crystal  symmetry  functional  result
C14H15N3O4S  P-1  r2SCAN+rVV10  mean Bader basin volume (C) 8.9 Å³; mean Bader basin volume (H) 5.8 Å³; mean Bader basin volume (O) 15.9 Å³; mean Bader basin volume (N) 11.3 Å³; mean Bader basin volume (S) 31.4 Å³
HfTaFe4  F-43m  r2SCAN meta-GGA  sizes of spin moments (with spin-orbit coupling, Hf) 0.42 μB; sizes of spin moments (with spin-orbit coupling, Ta) 0.66 μB; sizes of spin moments (with spin-orbit coupling, Fe) 2.38 μB; net spin moment (with spin-orbit coupling) 7.44 μB per formula unit
sodium strontium tin sulfide (Na2SrSnS4)  R3c, no. 161  r2SCAN shifted to the HSE06 gap  refractive index at 589 nm (across c) 2.18; refractive index at 589 nm (along c) 2.22
C6H16Cl6N4O4Re  P-1  r2SCAN+rVV10  electron density of states mass 4.5 m_e; effective density of conduction states at 300 K 2.4e+20 per cm³; distance to the next conduction band of its spin 0.00 eV; distance to the conduction bottom of the other spin 0.49 eV; hole mass 17 m_e; hole density of states mass 8.2 m_e
Cs3HF2  I4/mmm  r2SCAN+rVV10  formation energy -2.04 eV per atom
NiPd2Zn5 intermetallic  I4/mmm, no. 139  r2SCAN meta-GGA  interband ε2 (3 eV) 9.0; interband ε2 (5 eV) 7.2
Cu2Au4Ga intermetallic  I4/mmm, no. 139  r2SCAN meta-GGA  states at Fermi level with spin-orbit coupling 0.31 per eV per atom
yttrium bismuth telluride (Y5Bi4Te)  Immm, no. 71  r2SCAN+rVV10  states at Fermi level with spin-orbit coupling 0.24 per eV per atom
Y2Te2Se  Ibam, no. 72  r2SCAN+rVV10  electrons per atom (filled shells, Y 4d) 1.8; electrons per atom (filled shells, Te 5s) 1.7; band centre from the valence band top (filled shells, Te 5s) -11.10 eV; electrons per atom (filled shells, Te 5p) 4.7; band centre from the valence band top (filled shells, Te 5p) -2.64 eV; electrons per atom (filled shells, Se 4p) 4.7
C14H10N2O6V  P-1, no. 2  HSE06 hybrid DFT  sizes of the largest moments within atomic spheres (V) 0.69 μB; sizes of the largest moments within atomic spheres (O) 0.11 μB
AgAu12In6 intermetallic  P-1, no. 2  r2SCAN meta-GGA  resistivity times mean free path along worst axis 18.2 ×10⁻¹⁶ Ω m²
Sr2LuBiO6  P21/c  r2SCAN shifted to the HSE06 gap  refractive index at 589 nm (nearly perpendicular to the ab plane) 2.06; refractive index at 589 nm (along b) 2.07; refractive index at 589 nm (at 8° from a) 2.08